Simulation summary

## LuAu$_3$ in Pmmn
PBEsol results
Debye temperature derived from elastic moduli: 193.0 K

## Sn3Si5Ge8 in I-4, B substituting for Si (site 2 of 3), 1 in 10
r2SCAN results
substitution energy: 1.08 eV

## TiAl3-type VPd$_3$, Nb$_{V}$ center, 1 of 8 replaced
r2SCAN results
density of electronic states g(E) within roughly 0.4 eV on either side of the Fermi level: 0.827 states/eV per atom
spin polarization near the Fermi level: 35.40 %
largest on-site spin moment: 1.603 μ_B

## C14 HfFe2 in P63/mmc, (10-10) surface, 12.6 Å film
r2SCAN results
work function φ: 3.94 eV

## MgMn2Rh3 in P4/mmm
optB88-vdW results
density of electronic states g(E) within roughly 0.4 eV on either side of the Fermi level: 0.825 states/eV per atom
spin polarization near the Fermi level: 62.34 %
largest on-site spin moment: 3.291 μ_B

## VSiC$_2$ in P3m1, neutral vanadium self-interstitial, 48-atom supercell, elemental reference states
r²SCAN+D3(BJ) results
remark: doubtful: it includes the strain energy of another functional's geometry
defect formation energy: 0.79 eV

## Ba$_2$Pd$_6$AlB in C2/m, neutral V$_{Pd}$ center, 30-atom supercell
r2SCAN results
largest displacement magnitude among host-lattice atoms: 0.263 Å

## TaMo$_2$S$_6$ in Cm
HISS results
computed E$_{gap}$: 0.00 eV

## HfTi$_2$C$_2$N in P3m1, neutral N$_{C}$ center (next to 6 Ti), 54-atom supercell, elemental reference states
PET-MAD-S 1.6 (machine-learned potential) results
defect formation energy: -1.86 eV

## Hf$_2$Ge in I4/mcm, Au$_{Hf}$ center, 1 of 16 replaced
HSE06 results
density of electronic states g(E) within roughly 0.4 eV on either side of the Fermi level: 0.413 states/eV per atom

## Ca3RhCu in Pmmn, (001) surface, 12.9 Å film
r²SCAN+SOC results
work function φ: 3.23 eV

## Mg2Cd2S3Te in P3m1, (11-20) surface, 6.3 Å film
r2SCAN results
electron affinity χ: 3.34 eV

## hexagonal Ti$_3$Sn, Ta$_{Sn}$ center, 1 of 6 replaced
PBEsol results
substitution energy: 1.88 eV

## InAl3N2P2 in P3m1, (11-20) surface, 7.0 Å film
PBEsol results
ionization potential (IP): 5.07 eV

## Y6In2C in Fm-3m, (111) surface, 16.8 Å film
MACE-MPA-0 (machine-learned potential) results
E$_{surf}$: 0.96 J m⁻²

## GeSiN2O in Pmm2
HSE06 results
computed maximum gap around the Fermi energy: 5.334 eV
computed HOMO-LUMO gap: 5.334 eV